Simulation summary

| Crystal | System | Theory | Remark | Result |
|---|---|---|---|---|
| (112)[1$\bar{1}$0] symmetric tilt GB of C11b WSi$_{2}$ with an interstitial N solute | one solute atom per 0.82 nm² | PBEsol | not checked against measurements | segregation energy for the energetically preferred site, interstitial solute in bulk WSi$_{2}$ as reference (negative = stable segregation) -1.38 eV |
| bare Cu(100) | ordered monolayer of the thiol C10H5F17S (R-SH → RS* + ½ H2, R = 1H,1H,2H,2H-perfluorodecyl), 2.63 molecules per nm², 1 per cell | r2SCAN+rVV10 on rev-vdW-DF2 geometries | not checked against measurements; without the metal adatoms that real thiolates bind | energy of reaction per attached molecule starting from the unfunctionalised substrate and the gas (negative if downhill) -2.66 eV |
| elementary step NH* + O* → OH* + N* on NiSi(111) with mixed Ni/Si termination | - | r2SCAN+rVV10//rev-vdW-DF2 | the same calculation in rev-vdW-DF2 missed its lab check; a much lower path may exist | E$_{TS}$ − E$_{IS}$, with the reactants adsorbed separately as the initial state 1.38 eV |
| dehydrated amorphous SiO$_{2}$ surface exposing strained silicon atoms and bearing 1.4 free OH groups per square nanometer | C atom (in C3H6O; bonded to 3 H and C; 0.3 Å above the adsorbate-free surface's top heavy atom) of reacted acetone (inserted into a surface Si-O bond), coverage 0.69 per nm² | PBEsol ΔSCF on r2SCAN+rVV10 geometries | not checked against measurements; one small patch, and a learned potential made the glass; the surface is metastable, as it has a lower form; other products may be lower | core-level C 1s binding-energy shift (relative to C bonded to 3 H and C in gaseous acetone) -0.99 eV |
| freestanding anatase-phase (I41/amd) TiO$_{2}$ nanosheet with (001) faces and 6 cation layers | 2×2 cell, with 3 HF taken up on each face per 57 Å² cell | one-shot HSE06 on r2SCAN+rVV10 orbitals and geometries | not checked against measurements | surface energy γ (mean of both faces, relative to the crystal and free HF at 0 K) -0.28 J m-2; mean HF uptake energy per molecule, relative to the adsorbate-free film (negative if downhill) -1.612 eV |
| otherwise adsorbate-free Si(001)-(2×1) | reaction H* + H* → H2(g) (recombinative desorption) at facing atoms of two dimer rows (Si-H and Si-H), 2.36 nm² cell | HSE06-D3(BJ)//r2SCAN+rVV10 | not checked against measurements; a bare dimer is flat rather than buckled in some state; a state with two lone dangling bonds may have a lower, spin-polarized form; includes a rearrangement after desorption; its electronic state is in doubt | desorption energy of the gas-phase product -0.27 eV |
| surface reaction WOF$_{4}$* + Zn* ⟶ WOF$_{3}$* + ZnF* on the W(110) slab | - | optB88-vdW//rev-vdW-DF2 | the same calculation in rev-vdW-DF2 missed its lab check; only an estimate, as no saddle converged; the top lies below the separated reactants or products | E$_{TS}$ − E$_{IS}$, with the reactants adsorbed separately as the initial state -0.21 eV |
| Ir⁻ + Br channel of DEA to gaseous IrBr | - | B2GP-PLYP-D3(BJ)//ωB97X-D3(BJ) | not checked against measurements | thermodynamic threshold energy at 0 K 1.52 eV |